Zn2Ag9Sr3 (Immm), substitutional Ca on the Sr site (16-fold site), with 16.7% calcium
functional: DFT-PBEsol
D(E) averaged from about 0.4 eV below to about 0.4 eV above EF: 0.379 states/eV per atom

In2Ir (I4/mcm)
functional: DFT-PBEsol
D(E) averaged from about 0.2 eV below to about 0.2 eV above EF: 0.484 states/eV per atom

Ag5AuY6 (P2/m), (001) face, slab thickness = 15.2 Å
functional: BEEF-vdW
remark: doubtful: it includes the strain energy of another functional's geometry
surface formation energy: 1.06 J/m^2

aluminum diboride (P6/mmm), substitutional Zr on the Al site, 1-in-18 replacement
functional: DFT-PBEsol
D(E) averaged from about 0.4 eV below to about 0.4 eV above EF: 0.115 states/eV per atom

AlY (Cmcm)
functional: r2SCAN-L
remark: doubtful: it includes the strain energy of another functional's geometry
enthalpy of formation: -0.45 eV/atom

Cu5NiCo2 (Pmm2), neutral Co-on-Cu antisite defect (site 4 of 5), 32-atom simulation cell
functional: DFT-r2SCAN
D(E) averaged from about 0.4 eV below to about 0.4 eV above EF: 0.610 states/eV per atom
spin polarization near EF: -46.75 %
total magnetic moment per cell: 17.42 μ_B
largest local magnetic moment (spin contribution): 1.957 μ_B

Al2Cu8NiRu (P3m1)
functional: DFT-PBEsol
D(E) averaged from about 0.4 eV below to about 0.4 eV above EF: 0.563 states/eV per atom

Y2S3 (Pnma), As substituting for S (5-fold site), 4.17% As
functional: HSE12s
calculated largest gap near EF: 1.196 eV
calculated E_LUMO − E_HOMO: 1.196 eV
total magnetic moment per cell: 1 μ_B
largest local magnetic moment (spin contribution): 0.479 μ_B
experiment: undoped Y2S3 (monoclinic, P21/m): band gap 2.58 eV

SrBi2O4 (C2/m), K substituting for Sr, 1 in 4
functional: rev-vdW-DF2
calculated largest gap near EF: 2.272 eV
calculated E_LUMO − E_HOMO: 0.209 eV

Ge4Si3 (Cm), neutral vacant Si site (site 4 of 6), Ge-rich limit, 42-atom supercell
functional: DFT-r2SCAN
remark: doubtful: a label or description may not fit the structure that was computed
energy of formation: 3.16 eV

IrAuSn4 (P4/mmm)
functional: HISS
calculated band gap: 0.00 eV

FeCdC2O6 (R-3)
functional: PBEsol0
calculated E_LUMO − E_HOMO: 3.879 eV
largest local magnetic moment (spin contribution): 3.702 μ_B